DFT results

VIn15P16 [No. 217]
functional: r2SCAN+rVV10
remark: the magnetic order is undecided
highest magnetic moment on any atom: 1.68 Bohr magnetons
magnetization: 0.03 T
energy change from FM to the most stable non-FM ordering: -1 meV per magnetic atom

SrCa2O3 [No. 164]
functional: DFT (r2SCAN)
mean atomic volume: 14.9 A^3/atom